{"formula": "NiF2(110)", "case": "reaction Ni* + F* + CH3OH(g) → Ni(OCH3)* + HF(g) at a top Ni atom (originally bonded to 5 F), 1.20 nm² cell", "xc": "HSE06-D3(BJ)//r2SCAN+rVV10", "remark": "not checked against measurements", "ligand-uptake reaction energy [eV]": 0.02}